crystal	space group	functional	remark	result
GdMg2Cu3	P4/mmm	DFT (r2SCAN)	-	largest atomic moment 7.20 μB; magnetisation 0.00 T; size of the spin polarisation at Fermi level 0.0 %; lead of parallel spins over the best other order -6 meV per magnetic atom
NiTc2O8	P-3	DFT (r2SCAN)	the magnetic order is undecided	largest atomic moment 1.62 μB; magnetisation 0.14 T; lead of parallel spins over the best other order 0.0 meV per magnetic atom
gadolinium monotelluride (GdTe)	P-6m2	DFT (r2SCAN)	-	density 7.75 g/cm³; cohesive energy 4.75 eV/atom; states at Fermi level 0.14 per eV per atom
Ra2MgUO6	R-3m	DFT (r2SCAN)	-	theoretical band gap 2.11 eV
half-Heusler lithium zinc arsenide	-	DFT (r2SCAN)	-	formation energy -0.63 eV/atom
V2ReMn	Fm-3m	DFT (r2SCAN)	-	density 10.56 g/cm³; energy above competing phases 21 meV/atom; cohesive energy 5.34 eV/atom; states at Fermi level 0.53 per eV per atom
rubidium perrhenate (RbReO4)	I4_1/a	hybrid DFT (HSE06)	-	theoretical band gap 5.82 eV
Ge3Sb2As4Te	R3m	vdW-DF3-opt2	-	volume 27.5 Å³/atom
CoCu2Be2	I4/mmm	DFT-PBE	-	formation energy -0.21 eV/atom
Cs2CrO3	Cmcm	DFT (r2SCAN)	-	density 4.53 g/cm³; cohesive energy 4.22 eV/atom
Lu2Po2Se	R-3m	r2SCAN+rVV10	-	net magnetic moment 0.00 μB/atom
NbTl7Se2	P-6m2	DFT (r2SCAN)	-	formation energy -0.32 eV/atom